Task: estimate the PBEsol on r²SCAN geometries result for Sb hopping between interstitial positions in niobium(III) nitride (P-6m2, hexagonal) (remark: not checked against measurements).
Answer: energy of the true interstitial above the lowest form, where it takes a host atom's site 2.10 eV

Q: What does optB86b-vdW on r²SCAN geometries give for Zn hopping between interstitial positions in hafnium diboride (P6/mmm, hexagonal) (remark: not checked against measurements)?
A: The energy of the true interstitial above the lowest form, where it takes a host atom's site is 3.22 eV.